According to PET-OMat-S (machine-learned potential), Ti5C2N3 (I4/mmm) (-1.5% uniaxial strain along [001]) has a cell volume per atom of 9.7 Å³/atom.

According to SevenNet-l3i5 (machine-learned potential), Tl2EuNa (P4/mmm, no. 123) has a cell volume per atom of 29.9 Å³/atom.